First-principles data

At the r2SCAN meta-GGA level, RuNa₂O₃ in C2/m shows a calculated band gap of 0.70 eV. According to HSE06 hybrid DFT, ahrensite (Fe₂SiO₄) has a calculated band gap of 3.10 eV. At the r2SCAN meta-GGA level, rhombohedral Y2Fe17 in R-3m shows a calculated band gap of 0.00 eV. At the HSE06 hybrid DFT level, BeCu₂GeS₄ in I-4 shows a calculated band gap of 2.20 eV. According to HSE06 hybrid DFT, RbGe3As3 in Pnma has a calculated band gap of 1.23 eV. According to r2SCAN meta-GGA, InAgZr in F-43m has a calculated band gap of 0.12 eV. At the HSE06 hybrid DFT level, SnPtTe in P2₁3 shows a calculated band gap of 0.27 eV. At the HSE06 hybrid DFT level, Zn₃NaCsO₄ in Cm shows a calculated band gap of 3.13 eV. According to HSE06 hybrid DFT, SnHgK₂S₄ in I-42m has a calculated band gap of 2.93 eV. According to r2SCAN meta-GGA, V₅Ti in P-1 has a calculated band gap of 0.00 eV. At the HSE06 hybrid DFT level, Y₂O₂Te in I4/mmm shows a calculated band gap of 1.65 eV. According to HSE06 hybrid DFT, NaSi₃BO₈ in P-1 has a calculated band gap of 7.27 eV.